Crystal; Space group; Case; Method; Remark; Result
tetragonal Cu2CdGeSe4; -; chromium-for-germanium substitution, substitution level 1/5; r2SCAN+rVV10; -; "net spin magnetization integrated over the cell 2 Bohr magnetons; maximum local spin moment 2.704 Bohr magnetons"
BaSn2F5I; Pmma; neutral Ba vacancy, 36-atom cell; r²SCAN; doubtful: the moment doesn't fit the electron count, so bands are partly filled on this k-mesh; "net spin magnetization integrated over the cell 1.332 Bohr magnetons; maximum local spin moment 0.256 Bohr magnetons"
Hg2Zn3S4Se; I-4m2; (100) surface, 3.9 Å film; HSE; -; surface energy per unit area 0.24 J/m2
(1 1 0)-oriented InMnI3 surface; No. 12; film 8.5 angstroms in thickness; optB88-vdW; not the ground state; E_vac − E_VBM 5.66 eV
Y2Nb16C9; No. 12; dopants close together; r²SCAN; -; minimum Y–Y separation 2.807 Å
TiTaMo2; No. 123; -; HSE12; -; mean density of states in a window of roughly ±0.4 eV centred on EF 0.988 states/eV per atom
ScZr2Zn5; I4/mmm; -; PET-MAD-S 1.6 (machine-learned potential); without LO-TO splitting; highest-frequency Γ mode without LO–TO splitting 256 cm^-1
KSrRhH6; No. 216; neutral native hydrogen interstitial, supercell of 36 atoms; DFT-LDA; doubtful; "net spin magnetization integrated over the cell 0.232 Bohr magnetons; maximum local spin moment 0.073 Bohr magnetons"
CdI2-type SiS2; -; niobium-for-silicon substitution, Nb doping level: 11.1%; PBEsol+DMFT; -; "long-time d-shell moment in the paramagnet (maximum over sites) 0.599 Bohr magnetons; largest unscreened (instantaneous) d-shell local moment 1.679 Bohr magnetons"
Cu3ZnF8; No. 8; silver-for-copper substitution (site 2 of 3), substitution level 1/9; LDA+U; doubtful: the cells may be in different spin or electronic states, so their differences needn't come from the stated change; "mean density of states in a window of roughly ±0.4 eV centred on EF 0.092 states/eV per atom; electron spin polarization in an energy window around EF -4.61 %; net spin magnetization integrated over the cell 7.003 Bohr magnetons"
W2Mo3Se10; -; sheet; TASK; -; E_vac − E_VBM 5.33 eV
Rh2MoO6; No. 136; -; PBEsol+DMFT; -; "long-time d-shell moment in the paramagnet (maximum over sites) 0.000 Bohr magnetons; largest unscreened (instantaneous) d-shell local moment 1.519 Bohr magnetons"